Calculated properties

r2SCAN-L gives intermetallic Hf3In2 in R-3m, no. 166 a DOS near E_F (about ±0.2 eV) of 0.939 states/eV per atom.
r2SCAN meta-GGA gives Ga3BN3P in Cm, no. 8 a DOS near E_F (about ±0.2 eV) of 0.019 states/eV per atom.
TM predicts that intermetallic MgHfPd2 in Cmmm, no. 65 has a DOS near E_F (about ±0.2 eV) of 0.538 states/eV per atom.
HSE06 hybrid DFT gives intermetallic FeCo in Pnma, no. 62 a DOS near E_F (about ±0.2 eV) of 0.302 states/eV per atom, a spin polarization P close to the Fermi level of -24.23 % and a largest atomic spin magnetic moment of 3.251 μB. When FeCo (CuZn type, Pm-3m) is measured, the ordered moment is 3 μB (for Fe, ordered state).
DFT (PBEsol) gives NiAs-type PtSn a DOS near E_F (about ±0.2 eV) of 0.364 states/eV per atom, an average Fermi velocity of 9.816 10⁵ m/s, a Hill-averaged shear modulus G_H of 47.54 GPa, a Young's modulus (Voigt–Reuss–Hill average) of 128.8 GPa, a second-order elastic constant C11 of 186.5 GPa and a second-order elastic constant C12 of 136.7 GPa.
SCAN predicts that intermetallic Pd8AgAu in P2/m, no. 10 has a DOS near E_F (about ±0.2 eV) of 1.652 states/eV per atom.
HSE06 hybrid DFT gives the lead mercury sulfide PbHgS2 in Amm2, no. 38 (P = 4 GPa) a DOS near E_F (about ±0.2 eV) of 0.142 states/eV per atom.
HISS gives intermetallic Ni3Ag in Pmm2, no. 25 (remark: doubtful: the cell isn't fully relaxed) a DOS near E_F (about ±0.2 eV) of 0.237 states/eV per atom, a spin polarization P close to the Fermi level of -9.14 % and a largest atomic spin magnetic moment of 1.060 μB.
TASK predicts that LaIrPdSb2 in P4/nmm has a DOS near E_F (about ±0.2 eV) of 0.357 states/eV per atom.
r2SCAN meta-GGA predicts that the zirconium hafnium germanide Zr2Hf2Ge3 in C2/m, no. 12 has a DOS near E_F (about ±0.2 eV) of 0.460 states/eV per atom.
r2SCAN+rVV10 predicts that the niobium manganese telluride NbMn2Te6 in C2/m, no. 12 has a DOS near E_F (about ±0.2 eV) of 0.587 states/eV per atom, a spin polarization P close to the Fermi level of 5.33 % and a largest atomic spin magnetic moment of 3.347 μB.
r2SCAN+rVV10 predicts that intermetallic Pd4AuCuSn4 in Pm, no. 6 has a DOS near E_F (about ±0.2 eV) of 0.318 states/eV per atom.